| Compound | Case | Theory | Remark | 0 K thermochemical threshold energy [eV] |
|---|---|---|---|---|
| the gas-phase dissociative ionization e⁻ + NiO → Ni⁺ + O + 2 e⁻ | - | CCSD(T)//ωB97X-D3(BJ) | not checked against measurements; a large triples correction | 11.67 |
| gas-phase dissociative ionization e⁻ + IrCp(C2H4)2 → Ir(C2H4)2⁺ + Cp + 2 e⁻ | - | r2SCAN-D4//ωB97X-D3(BJ) | not checked against measurements; a ground state's spin is unsure | 11.04 |
| the gas-phase dissociative electron attachment e⁻ + WCl5(C2H4) → WCl4(C2H4)⁻ + Cl | - | B2GP-PLYP-D3(BJ)//ωB97X-D3(BJ) | not checked against measurements | -0.62 |
| gas-phase negative ion formation via e⁻ + VO(NH2)3 → V(NH2)3⁻ + O | - | r2SCAN-D4//ωB97X-D3(BJ) | not checked against measurements | 6.50 |
| electron-induced dipolar dissociation (DD) of an isolated LaO molecule into La⁺ and O⁻ | - | CCSD(T)//ωB97X-D3(BJ) | not checked against measurements; an atom's spin-orbit lowering may be too small | 12.20 |
| gas-phase dissociative electron attachment e⁻ + tBuNH2 → CH3C(CH2)(CH3)NH2 + H⁻ | parent molecule: tert-butylamine | PBE0-D3(BJ)//ωB97X-D3(BJ) | not checked against measurements | 3.57 |
| gas-phase dissociative ionization e⁻ + BH2Ph → BHPh + H⁺ + 2 e⁻ | - | CCSD(T)//ωB97X-D3(BJ) | not checked against measurements | 18.10 |
| electron-impact ion-pair formation from gas-phase CoOI giving CoI⁺ and O⁻ | - | B2GP-PLYP-D3(BJ)//ωB97X-D3(BJ) | not checked against measurements | 11.29 |
| appearance of F⁺ from gaseous AuF3 under electron impact (co-products: AuF2 + 2 e⁻) | - | CCSD(T)//ωB97X-D3(BJ) | not checked against measurements | 19.22 |
| the gas-phase dissociative ionization e⁻ + ZnI → Zn + I⁺ + 2 e⁻ | - | CCSD(T)//ωB97X-D3(BJ) | not checked against measurements | 11.27 |
| the gas-phase dissociative electron attachment e⁻ + MoClBr → MoCl + Br⁻ | - | B2GP-PLYP-D3(BJ)//ωB97X-D3(BJ) | not checked against measurements | 0.16 |
| dissociative electron ionisation of an isolated Fe(CO)3(PH3) molecule into Fe(CO)3⁺, neutral PH3 and 2 outgoing electrons | - | ωB97M-V//ωB97X-D3(BJ) | not checked against measurements; far from the other functionals; a ground state's spin is unsure | 7.78 |
| the gas-phase dissociative electron attachment e⁻ + InMe2(NEt2) → InMe(NEt2) + CH3⁻ | - | B2GP-PLYP-D3(BJ)//ωB97X-D3(BJ) | not checked against measurements | 2.69 |
| gas-phase dissociative electron attachment e⁻ + GeMe3(OCH2CF3) → GeMe2(OCH2CF3)⁻ + CH3 | - | PBE0-D3(BJ)//ωB97X-D3(BJ) | not checked against measurements | 1.49 |
| gas-phase dissociative ionization e⁻ + Pd(allyl)F → Pd(allyl) + F⁺ + 2 e⁻ | - | CCSD(T)//ωB97X-D3(BJ) | not checked against measurements | 21.96 |
| gas-phase dissociative electron attachment e⁻ + i-C3F7I → i-C3F7⁻ + I | parent molecule: heptafluoro-2-iodopropane | B2GP-PLYP-D3(BJ)//ωB97X-D3(BJ) | not checked against measurements | -0.42 |
| gas-phase dissociative attachment (e + CuF(NH2) → NH2⁻ + CuF) | - | PBE0-D3(BJ)//ωB97X-D3(BJ) | not checked against measurements; the double hybrid and the other functionals disagree | 2.19 |
| CI2 + H⁻ channel of DEA to gaseous CHI2 | - | r2SCAN-D4//ωB97X-D3(BJ) | not checked against measurements | 3.21 |
| gas-phase dissociative electron attachment e⁻ + Si(OMe)4 → Si(OMe)3⁻ + OCH3 | - | ωB97M-V//ωB97X-D3(BJ) | not checked against measurements | 3.82 |
| the gas-phase dissociative ionization e⁻ + InH3(NH3) → InH2(NH3)⁺ + H + 2 e⁻ | - | PBE0-D3(BJ)//ωB97X-D3(BJ) | not checked against measurements | 8.66 |
| the gas-phase dissociative ionization e⁻ + CrCl2 → CrCl⁺ + Cl + 2 e⁻ | - | PBE0-D3(BJ)//ωB97X-D3(BJ) | not checked against measurements | 12.08 |
| gas-phase dissociative ionization e⁻ + SnMe2(vinyl) → SnMe2⁺ + C2H3 + 2 e⁻ | - | ωB97M-V//ωB97X-D3(BJ) | not checked against measurements | 9.67 |
| gas-phase dissociative electron attachment e⁻ + ZrCpH3 → ZrCpH2 + H⁻ | - | r2SCAN-D4//ωB97X-D3(BJ) | not checked against measurements | 2.34 |
| gas-phase dissociative electron attachment e⁻ + SeH(OMe) → Se(OMe)⁻ + H | - | B2GP-PLYP-D3(BJ)//ωB97X-D3(BJ) | not checked against measurements | 1.08 |
| the gas-phase ion-pair formation e⁻ + Fe(CO)3(NMe3) → Fe(CO)3⁻ + NMe3⁺ + e⁻ | - | PBE0-D3(BJ)//ωB97X-D3(BJ) | not checked against measurements; a ground state's spin is unsure | 7.35 |
| dissociative electron attachment to gas-phase GaF2(OH) producing GaF2⁻ and OH | - | CCSD(T)//ωB97X-D3(BJ) | not checked against measurements | 1.45 |
| gas-phase dissociative electron attachment e⁻ + AuCl(CNMe) → AuCl⁻ + CNMe | CNMe: methyl isocyanide | ωB97M-V//ωB97X-D3(BJ) | not checked against measurements | 0.66 |
| gas-phase negative ion formation via e⁻ + AsHF2 → AsF2⁻ + H | - | CCSD(T)//ωB97X-D3(BJ) | not checked against measurements | 1.73 |
| the gas-phase dissociative ionization e⁻ + GaH(NH2) → Ga(NH2) + H⁺ + 2 e⁻ | - | B2GP-PLYP-D3(BJ)//ωB97X-D3(BJ) | not checked against measurements | 14.82 |
| the gas-phase dissociative electron attachment e⁻ + TaCl3Br2 → TaCl2Br2 + Cl⁻ | - | B2GP-PLYP-D3(BJ)//ωB97X-D3(BJ) | not checked against measurements | 0.19 |
| gas-phase dissociative electron attachment e⁻ + RuEt(CO) → Ru(CO)⁻ + C2H5 | - | r2SCAN-D4//ωB97X-D3(BJ) | not checked against measurements | 1.17 |
| the gas-phase dissociative electron attachment e⁻ + SiH2F → SiHF⁻ + H | - | B2GP-PLYP-D3(BJ)//ωB97X-D3(BJ) | not checked against measurements | 1.80 |